{"compound": "gas-phase DEA process e⁻ + In(OSiH3) → In + SiH3O⁻", "method": "B2GP-PLYP-D3(BJ)//ωB97X-D3(BJ)", "remark": "not checked against measurements", "thermochemical threshold at 0 K [eV]": 1.34}
{"compound": "polar Pca2₁ ZrO2 containing Ca on 3.12% of cation sites together with compensating O-site vacancies on 1.56% of O sites", "system": "one Zr31CaO63 quasi-random supercell as a single-domain (001) film, equibiaxial strain of 0%, Voigt axes set with 1 on the long axis and 3 on the polarization vector counted from the fluorite structure", "method": "PBEsol", "remark": "not checked against measurements", "elastic stiffness constant C11 [GPa]": 351, "elastic stiffness constant C22 [GPa]": 362, "elastic stiffness constant C33 [GPa]": 359, "elastic stiffness constant C23 [GPa]": 124, "elastic stiffness constant C13 [GPa]": 113, "elastic stiffness constant C12 [GPa]": 143}